First-principles data

LAK on r2SCAN geometries run on gallium-doped Si3Ge (P-4m2) containing 3.8×10²⁰ cm⁻³ of substitutional Ga_Si (1.04% of that sublattice), ordered alloy, periodic array of neutral dopants, site beside 2 Si and 2 Ge, at the undoped r2SCAN lattice, site symmetry mm2, no spin-orbit coupling (remark: the same calculation in HSE06 missed its lab check; another form is close in energy, and other methods may prefer it) finished: calculated hole-induced band gap change in the pristine host (jellium model, equal carrier density) = 0.007 eV, m*h,opt of the undoped host at matched carrier density with jellium compensation = 0.340 m_e, bare plasma energy of the undoped host with the same number of holes in jellium = 1.24 eV
r2SCAN+rVV10 run on clean 2×1-reconstructed Si(001) surface with one Ge atom at the nearest like surface site to which the reaction site is not bonded, reaction BH3(g) → BH2* + H* (dissociative adsorption) at the two atoms of one dimer (bare Si and bare Si), 2.36 nm² surface cell (remark: not checked against measurements) finished: reactant adsorption energy (negative if bound) = -2.18 eV, reaction energy relative to the separated reactants = -2.13 eV
PBEsol on HSE06 geometries run on InGaZnO4 in No. 10, hafnium–oxygen defect pair (Hf_In–O_i), Ga and Zn ordered in rows, charge +2, spin 1/2, on the In site with 6 O at a mean 2.19 Å, about Cs symmetry, nucleus: O with 1 Zn at 2.03 Å, 1 Hf at 2.17 Å and 2 In at 2.17 to 2.19 Å, 2.67 Å from the atom with the most spin, mean of 2 alike (remark: the sign means little, as η is near 1) finished: ¹⁷O quadrupolar coupling constant CQ = 0.62 MHz
HSE06 run on diamond cubic Si in Fd-3m, interstitial Zn, charge +1, spin 1/2, about Td symmetry, nucleus: Si with 4 Si at 2.35 to 2.36 Å, 4.54 Å from the atom with the most spin, mean of 12 alike (remark: probably depends on the cell's size) finished: spin density integrated over the atom's Voronoi cell = 0.010 electrons, p-projected spin magnetization within the atom's PAW sphere = 0.002 electrons
HISS run on substitutional H on an O site in amorphous gallium zinc oxide (Ga/Zn = 1/5), site-averaged, EF at the CBM, relative to ½O2 and ½H2 (remark: a learned potential made the glass; not checked against measurements) finished: ΔEf (charge +1) = 3.76 eV
PBEsol + Boltzmann transport with a constant mean free path run on L12 Pt3Zn in Pm-3m, r2SCAN structure (remark: the same calculation in r2SCAN missed its lab check) finished: 1/(e·abs(mean RH)) at 295 K = 11.0 ×10²² cm⁻³, Hall mobility per nm of mean free path at 295 K = 0.835 cm2/V·s
r2SCAN molecular dynamics run on graphite(0001), one impact of a neutral 5 eV Ar atom, incident at 45° from the normal, on a line that passes 1.42 Å from C at the top and 0.43 Å from C at the top, slab at 0 K, at the moment of the greatest force on the projectile (remark: one trajectory, not a mean) finished: force on the bombarding species = 5.1 eV/Å, instantaneous distance of the projectile from the nearest carbon atom = 2.35 angstrom, projectile depth d below the host's uppermost atom (d < 0 above it) = -2.07 angstrom
r2SCAN on HSE06 geometries run on HfSiO4 in I41/amd, vacancy of O, charge +1, spin 1/2, about Cs symmetry, nucleus: O with 1 Si at 1.66 Å and 2 Hf at 2.14 to 2.26 Å, 3.88 Å from the atom with the most spin (remark: this charge is never the stable one; in a test radical the isotropic part was over 25% off the all-electron value) finished: isotropic ¹⁷O HFCC = -10.2 MHz, electron–nuclear dipolar coupling constant T for ¹⁷O (A∥ = A_iso + 2T) = -1.83 MHz
r2SCAN run on amorphous oxide with a metal composition of In:Ga:Zn = 5:1:3, Zn atom (bonded to 3 O and 1 H; to 4 O without the defect; 1.66 Å from the defect) at interstitial H (charge -1; as H on metal; nearest metals Zn at 1.6 Å, Zn at 1.7 Å, Zn at 2.9 Å, In at 2.9 Å and Ga at 3.0 Å) (remark: such values missed their lab check; a learned potential made the glass; usually not the lowest form at this charge; the sign means little, as η is near 1) finished: nuclear quadrupole coupling constant C_Q of ⁶⁷Zn = -17.0 MHz, asymmetry parameter η of the electric field gradient tensor = 0.96
r2SCAN+rVV10 run on amorphous SiO2 with a methylated surface, used as a model of SiOCH, having 2.8 Si-CH3 and 1.4 OH per square nanometer, reaction O-H* + Mo(PhEt)2 → O-Mo(PhEt)(PhEt·H)* (Mo(PhEt)2 = bis(ethylbenzene)molybdenum), 1.45 nm² supercell (remark: one patch of a glass that a learned potential made; the slab may have a lower form) finished: H-C distance of the bond formed in the reaction, in the product geometry = 1.09 angstrom, Mo-O distance of the bond formed in the reaction, in the product geometry = 2.11 angstrom
binary-encounter-Bethe (BEB) theory on Hartree-Fock orbitals with an ωB97M-V threshold run on gaseous GaClI, name: chloroiodogallium (remark: not checked against measurements) finished: Maxwellian electron-impact ionization rate coefficient at Te = 2 eV = 4.8e-16 m³/s, Maxwellian electron-impact ionization rate coefficient at Te = 3 eV = 3.5e-15 m³/s, Maxwellian electron-impact ionization rate coefficient at Te = 5 eV = 2.1e-14 m³/s, Maxwellian electron-impact ionization rate coefficient at Te = 10 eV = 9.4e-14 m³/s
transition-state theory on rev-vdW-DF2//r2SCAN+rVV10 run on Mo(110) (clean surface), Mo(CO)6 adsorbed on a full inhibitor layer of bis(dimethylamino)dimethylsilane (bound by SiMe2(NMe2)2 → SiC6H17N2* + ½ H2; 2.0 per nm²), 1.54 nm² supercell (remark: not checked against measurements; with estimated vibrations) finished: log10 k_des (k_des in s⁻¹) for desorption of the intact molecule at 150 °C = 12.5
transition-state theory on optB88-vdW//r2SCAN+rVV10 run on Co(0001) (clean surface), reaction [C2H3O2]* + MoO2Cl2 → Cl* + [C2H3O2]MoO2Cl* at a full inhibitor layer of acetic acid (bound by AcOH → C2H3O2* + ½ H2; 6.8 per nm²), 10 Pa gas pressure, 1.47 nm² cell (remark: not checked against measurements; no saddle was found; the adsorbed precursor is ionized, so this holds only at about one per cell; the products lie above the transition state; with estimated vibrations) finished: lg(rf / s⁻¹) per site, reverse reaction excluded, T = 400 °C = 1.4
harmonic transition-state theory on rev-vdW-DF2 run on reaction HMe-amd* → Me-amd* + H* on Si-terminated CoSi2(111), HMe-amd: N,N'-dimethylacetamidine, Me-amd: N,N'-dimethylacetamidinate (remark: this method missed its lab check on barriers) finished: 200 °C forward rate constant, log10(k/s⁻¹) = 5.3, 300 °C forward rate constant, log10(k/s⁻¹) = 6.5, 400 °C forward rate constant, log10(k/s⁻¹) = 7.3, log10(k_rev/s⁻¹) at 300 °C, per site at unit coverages = 3.3, common logarithm of the reaction probability per molecule striking the surface from the gas at 300 °C = 0.0
r2SCAN run on ZnS in F-43m, slip by 1/2[1-10] on (111), in the shuffle set, under 3% tensile strain along the plane's normal, counting the work against that constant stress (remark: not checked against measurements) finished: unstable SFE with both in-plane and out-of-plane relaxation = 877 mJ/m², normalised shear displacement at the peak of the γ-line, relaxed laterally and along the normal = 0.5
r2SCAN+rVV10 run on short-circuited TaN(111)/Al0.75Sc0.25N(0001)/TaN(111) capacitor with a wurtzite film and Ta-terminated electrodes, 8 cation monolayers, zigzag-chain minority-cation order, rs-TaN epitaxially strained to the film, abrupt interfaces, single-domain state, values for the interface that P points away from (remark: not checked against measurements; an electrode reconstructed) finished: areal density of contacts between nitrogen in the film and tantalum in the electrode = 11.1 per nm², shortest N(film)–Ta(electrode) distance = 2.04 angstrom, average N–Ta contact length (N in the film, Ta in the electrode) = 2.07 angstrom, areal density of contacts between aluminum in the film and tantalum in the electrode = 25.1 per nm², shortest Al(film)–Ta(electrode) distance = 3.03 angstrom, average Al–Ta contact length (Al in the film, Ta in the electrode) = 3.22 angstrom